Computed values

| formula | space group | method | magnetic moment [μB/atom] |
|---|---|---|---|
| EuOs2P2 | I4/mmm | DFT-r2SCAN | 1.37 |
| Cu2 K1 Nb1 S4 | Ama2 | r²SCANh | 0.00 |